crystal; system; functional; remark; initial-state O 1s core-level binding energy shift relative to the O average in the defect-free film [eV]; initial-state O 1s core-level binding energy shift relative to the same atom in the defect-free structure [eV]
a-InZnO (In:Zn = 1:3); "O atom (bonded to 2 In and 2 Zn; 3.63 Å from the defect) at an O vacancy (charge +2; the missing O was bonded to 3 In and 1 Zn; nearest metals In at 2.0 Å, Zn at 2.3 Å, In at 2.4 Å, In at 2.7 Å and In at 3.5 Å)"; r2SCAN meta-GGA; "not checked against measurements; a learned potential made the glass; includes a lasting rearrangement of the glass; without the cell's charged background, about 0.2 eV higher per unit of positive charge; with the core hole its sign may differ"; -0.14; 0.01
a-GaZnO (Ga:Zn = 2:1); "O atom (bonded to 2 Ga and 1 Zn; 2.92 Å from the defect) at interstitial H (charge -1; as H on metal; nearest metals Ga at 1.6 Å, Zn at 1.9 Å, Ga at 3.0 Å, Ga at 3.3 Å and Ga at 3.6 Å)"; r2SCAN meta-GGA; "not checked against measurements; a learned potential made the glass; usually not the lowest form at this charge; includes a lasting rearrangement of the glass; without the cell's charged background, about 0.2 eV higher per unit of positive charge; with the core hole its sign may differ"; 0.06; 0.17
a-InGaZnO (In:Ga:Zn = 2:1:3); "O atom (bonded to 2 In, 1 Ga and 1 Zn; 3.13 Å from the defect) at an O vacancy holding one H (charge -1; as H on metal; the missing O was bonded to 1 In, 1 Ga and 1 Zn; nearest metals Zn at 1.7 Å, Ga at 1.7 Å, In at 2.3 Å, In at 2.8 Å and Zn at 3.2 Å)"; r2SCAN meta-GGA; "not checked against measurements; a learned potential made the glass; it may ionize in a larger cell; metals trap two of the electrons, and in HSE06 such forms are almost never as stable as charge +1; without the cell's charged background, about 0.2 eV higher per unit of positive charge; with the core hole its sign may differ"; 0.31; 0.00
a-InZnO (In:Zn = 1:5); "O atom (bonded to 1 In and 3 Zn; 2.94 Å from the defect) at an O vacancy holding one H (charge +1; as H on metal; the missing O was bonded to 4 Zn; nearest metals Zn at 1.9 Å, Zn at 2.0 Å, Zn at 2.1 Å, Zn at 3.1 Å and Zn at 3.1 Å)"; r2SCAN meta-GGA; "not checked against measurements; a learned potential made the glass; without the cell's charged background, about 0.2 eV higher per unit of positive charge; with the core hole its sign may differ"; 0.36; -0.03
amorphous Ga2O3; "O atom (neighbours Ga at 1.85 Å (which has 5 O), Ga at 1.92 Å (4 O), Ga at 1.96 Å (4 O); 2.35 Å from the defect) at an O vacancy holding one H (charge -1; as H on metal; the missing O was bonded to 3 Ga; nearest metals Ga at 1.5 Å, Ga at 1.7 Å, Ga at 2.0 Å, Ga at 3.1 Å and Ga at 3.3 Å)"; r2SCAN meta-GGA; "not checked against measurements; a learned potential made the glass; metals trap two of the electrons; without the cell's charged background, about 0.2 eV higher per unit of positive charge; with the core hole its sign may differ"; -0.33; -0.40
a-InGaZnO (In:Ga:Zn = 10:1:1); "O atom (bonded to 3 In and 1 Zn; 3.62 Å from the defect) at an O vacancy holding two H (charge 0; as two H on metals; the missing O was bonded to 2 Ga and 1 Zn; nearest metals Ga at 1.6 Å, Ga at 2.1 Å, Zn at 2.1 Å, Ga at 3.2 Å and In at 3.5 Å)"; r2SCAN meta-GGA; "not checked against measurements; a learned potential made the glass; includes a lasting rearrangement of the glass; with the core hole its sign may differ"; 0.49; 0.10
a-InGaO (In:Ga = 1:5); "O atom (bonded to 1 In and 2 Ga; 3.10 Å from the defect) at interstitial H (charge +1; as a hydroxyl; nearest metals Ga at 2.4 Å, In at 2.6 Å, Ga at 2.7 Å, Ga at 2.9 Å and Ga at 3.0 Å)"; r2SCAN meta-GGA; "not checked against measurements; a learned potential made the glass; without the cell's charged background, about 0.2 eV higher per unit of positive charge; with the core hole its sign may differ"; -0.33; -0.01
a-InGaO (In:Ga = 2:1); "O atom (bonded to 4 In; 3.99 Å from the defect) at an O vacancy (charge 0; the missing O was bonded to 2 In and 1 Ga; nearest metals Ga at 1.6 Å, In at 1.9 Å, In at 2.6 Å, Ga at 3.1 Å and In at 3.6 Å)"; r2SCAN meta-GGA; "not checked against measurements; a learned potential made the glass; with the core hole its sign may differ"; -0.08; -0.13